First-principles data

formula & case & functional & remark & shortest bond length C-C [Å] & longest bond length C-C [Å] & height above the adsorbate-free surface's top heavy atom [Å] \\
\hline
a-SiO2 (4.1 Si-CH3/nm²) & C atom (in a molecule with no bond to the surface; bonded to H, 2 C and Hf; one of 8 alike) of intact adsorbed Hf(MeCp)2Me(OMe), adsorbed at an areal density of 0.69/nm² & r2SCAN+rVV10 & one small patch, and a learned potential made the glass & 1.41 & 1.42 & 3.9 \\
hydroxylated (-111) face of monoclinic-phase ZrO2 bearing 4.5 bridging OH groups per square nanometer & C atom (bonded to 4 C) of intact adsorbed tBuCOOH, adsorbed at an areal density of 0.75/nm² & r2SCAN+rVV10 & at best metastable, as a reacted form is lower & 1.52 & 1.54 & 2.9 \\